Simulation summary

Compound & Symmetry & Case & Theory & Remark & Result \\
\hline
zinc-blende CdTe & - & As_Te defect & DD-RSH-CAM & not converged with the cell's size; a lower state may be missing; this method missed its lab check on levels & E_ZPL (electron capture, initial charge 0) 1.54 eV; E_rel (e⁻ capture at q = 0) 0.21 eV; ⟨ħω⟩ (e⁻ capture, initial q = 0) 18 meV; lower limit of the Huang-Rhys parameter for electron capture at q = 0 11.7; classical barrier for nonradiative electron capture in the 0 charge state 2.10 eV; PL band maximum ħω_max for radiative capture of a CBM electron in charge state 0 1.33 eV \\
a-CaMgSi2O6 & - & for a set of 5 structural models, each with 110 atoms & PBE0-D3(BJ) on r2SCAN+rVV10 geometries & a learned potential made the glass & calculated median separation of the highest occupied and lowest unoccupied states at Γ, including tail states 6.47 eV \\
a-In-Ga-O (cation ratio In:Ga = 1:1) & - & O atom (bonded to 1 In and 2 Ga; 3.38 Å from the defect) at an O vacancy with one H 2.1 Å away (charge -1; as H on metal; the missing O was bonded to 3 Ga; the metals nearest to the vacant site are Ga at 1.7 Å, In at 1.7 Å, Ga at 2.7 Å, Ga at 3.3 Å and Ga at 3.4 Å) & DFT (r2SCAN) & such values missed their lab check; a learned potential made the glass; metals trap two of the electrons, and in HSE06 such forms are almost never as stable as charge +1; includes a lasting rearrangement of the glass & ¹⁷O quadrupolar coupling constant C_Q 5.63 MHz; asymmetry ηQ of the quadrupole coupling tensor 0.55 \\
WC & P-6m2 & O interstitial migration, direction of maximum diffusivity, only weakly anisotropic, in 1 bar H2O + 1 bar H2, extrapolated from the dilute limit ignoring compound formation & r2SCAN + harmonic transition-state theory & not checked against measurements; a lower path may have been missed & log10 P (permeability in atoms/m/s, T = 100 °C) -77.0; log10 P (permeability in atoms/m/s, T = 400 °C) -33.4; log10 P (permeability in atoms/m/s, T = 800 °C) -13.1 \\
MgO & Fm-3m & (Li_Mg–Ti_Mg) defect complex, charge 0, spin 1/2, about Cs symmetry, nucleus: O with 1 Ti at 2.05 Å, 4 Mg at 2.06 to 2.11 Å and 1 Li at 2.21 Å, 2.05 Å from the atom with the most spin & DD-PBE0 on HSE06 geometries & - & ¹⁷O isotropic hyperfine coupling constant 0.87 MHz; ¹⁷O dipolar hyperfine coupling T (A∥ = a_iso + 2T) -4.51 MHz; nuclear quadrupole coupling constant of ¹⁷O -0.92 MHz; spin density integrated over the atom's Voronoi cell 0.028 electrons \\
vacancy on the C site near the interface of SiO2 on the polar faces of 4H-polytype SiC, model 3 & - & C-terminated (000-1) 4H-SiC/SiO2 interface 2, site 3.2 Å from it on the 4H-SiC side, bonded to 4 Si & DFT (r2SCAN) & one site in one model; a metastable level in HSE06; a nearby site is lower; a lower state of another sort isn't counted; includes a wider rearrangement of the stack; involves a charge that breaks a bond of the interface's own; the same calculation in HSE06 missed its lab check & (+1/0) charge transition level above the VBM of 4H-SiC 0.90 eV \\
6-atom silver cluster supported on monolayer SnS2 in the 1T phase & - & lowest-energy structure found, unreacted with the surface & HSE06+D3(BJ)//r2SCAN+rVV10 & the same calculation in r2SCAN+rVV10 missed its lab check; the program warned about an electronic state & −E_form per atom of the adsorbed cluster, relative to isolated adatoms (positive = stable) 0.36 eV; binding energy per atom relative to free atoms (positive = bound) 1.93 eV; ΔE of fission into supported clusters of size 4 and 2 1.24 eV \\
gaseous CFI & - & name: fluoroiodomethylene & binary-encounter-Bethe (BEB) theory on G0W0 levels//ωB97X-D3(BJ) & not checked against measurements & total ionisation cross section σ_ion for 10 eV electrons 0.00829 Å²; total ionisation cross section σ_ion for 12 eV electrons 0.651 Å²; total ionisation cross section σ_ion for 15 eV electrons 1.88 Å²; total ionisation cross section σ_ion for 20 eV electrons 3.60 Å²; total ionisation cross section σ_ion for 30 eV electrons 5.99 Å²; total ionisation cross section σ_ion for 50 eV electrons 7.75 Å² \\
fluorine-terminated m-ZrO2(-111) with a F surface density of 18.0 nm⁻² & - & reaction Zr(py)* + pyridine(g) → Zr(py)2* (py = pyridine) at a top Zr atom (originally bonded to 6 F; already out on the surface, 6.4 Å from its lattice site), on a reconstructed surface, cell area 1.33 nm² & r2SCAN+rVV10 & not checked against measurements; crowded by its periodic images; includes a rearrangement of the surface; the surface has many rebuilt forms, and lower ones may exist; the surface is metastable, as it has a lower form & reaction energy ΔE for taking up the ligand -1.82 eV \\
gaseous CrCp(CO)2(NO) & - & name: dicarbonyl(cyclopentadienyl)(nitrosyl)chromium & G0W0@ωB97X-D3(BJ)//ωB97X-D3(BJ) & not checked against measurements & negative of the energy of occupied level 13 relative to vacuum, counted from the highest, degenerate levels grouped 18.5 eV; negative of the energy of occupied level 14 relative to vacuum, counted from the highest, degenerate levels grouped 18.6 eV; negative of the energy of occupied level 15 relative to vacuum, counted from the highest, degenerate levels grouped 21.3 eV; negative of the energy of occupied level 16 relative to vacuum, counted from the highest, degenerate levels grouped 23.1 eV; negative of the energy of occupied level 17 relative to vacuum, counted from the highest, degenerate levels grouped 27.6 eV; negative of the energy of occupied level 18 relative to vacuum, counted from the highest, degenerate levels grouped 34.3 eV \\
Si(100)-p(2×2) (clean, buckled dimers) & - & gain peak (mostly the umbrella of CH3 bonded to N) in the infrared difference spectrum (after less before, reacting groups only, field normal to the surface, 20 cm-1 line width) of the step SiMe3(NMe2) → SiMe3* + NMe2*, in-plane cell area of 1.2 nm² & r2SCAN+rVV10 & not checked against measurements; the product may have lower forms & IR intensity gained per cell (single-line equivalent at equal height) 4.3 km/mol \\
the gas-phase dissociative electron attachment e⁻ + MoF5(NiPr2) → MoF5⁻ + NiPr2 & - & - & B2GP-PLYP-D3(BJ)//ωB97X-D3(BJ) & not checked against measurements & Eth (thermochemical, 0 K) -0.86 eV \\